1. Al1 Ge7 Hf4 (I4̄m2, no. 119): DFT (r2SCAN) shortest Ge–Ge bond length 2.64 Å, NN Al–Ge separation 2.67 Å, NN Hf–Ge separation 2.72 Å
2. Al9 Mg1 Ni3 (C2/m, no. 12): DFT (r2SCAN) NN Ni–Al separation 2.47 Å, NN Mg–Al separation 2.99 Å
3. La5 S8 (I4̄, no. 82): r²SCAN+rVV10 NN La–S separation 2.88 Å
4. Cu2ZrTe2S (C2/m): DFT (r2SCAN) NN Cu–S separation 2.31 Å, NN Zr–S separation 2.40 Å, NN Cu–Te separation 2.56 Å
5. Mg4HfPt15 (P4/mmm): DFT (r2SCAN) NN Mg–Pt separation 2.76 Å, shortest Pt–Pt bond length 2.77 Å, NN Hf–Pt separation 2.79 Å
6. Pd2 Sc3 Y1 (Pmc2₁, no. 26): DFT (r2SCAN) NN Sc–Pd separation 2.66 Å, NN Y–Pd separation 2.79 Å
7. FrZnCmSe3 (Cmcm): r²SCAN+rVV10 NN Zn–Se separation 2.43 Å, nearest-neighbour distance d(Cm–Se) 2.90 Å, NN Fr–Se separation 3.68 Å
8. K4 Pu3 Se8 Th1 (R3̄m, no. 166): r²SCAN+rVV10 NN Th–Se separation 2.93 Å, NN Pu–Se separation 2.96 Å, NN K–Se separation 3.29 Å
9. Mn1 O12 P4 (Pbcn, no. 60): r²SCAN+U NN P–O separation 1.45 Å, NN Mn–O separation 1.85 Å
10. Mg1 O12 Zr6 (R3̄, no. 148): DFT (r2SCAN) NN Mg–O separation 2.08 Å, NN Zr–O separation 2.08 Å
11. Cu1 Ga2 Pt1 Y1 (P4/nmm, no. 129): DFT (r2SCAN) NN Cu–Ga separation 2.43 Å, NN Pt–Ga separation 2.47 Å, NN Y–Pt separation 3.16 Å
12. Al1 Pt2 Sn4 (R3̄m, no. 166): DFT (r2SCAN) NN Pt–Al separation 2.51 Å, NN Pt–Sn separation 2.75 Å
13. Mo1 Ti3 (Immm, no. 71): DFT (r2SCAN) NN Ti–Mo separation 2.59 Å
14. B2 Ni1 V2 (P4/mbm, no. 127): DFT (r2SCAN) shortest B–B bond length 1.76 Å, NN Ni–B separation 2.19 Å, NN V–B separation 2.24 Å
15. Rb2CaUS4 (P2/m): r²SCAN+rVV10 NN U–S separation 2.68 Å, NN Ca–S separation 2.84 Å, NN Rb–S separation 3.26 Å
16. Co1 Sn1 V6 (Pm3̄, no. 200): DFT (r2SCAN) shortest V–V bond length 2.25 Å, NN V–Co separation 2.65 Å, NN V–Sn separation 2.72 Å